{"compound": "N₇Sc₄Y₃", "space_group": "R3̄m, rhombohedral", "system": "R-3m order with 43% unlike pairs", "method": "DFT (r2SCAN)", "theoretical smallest direct gap [eV]": 1.089}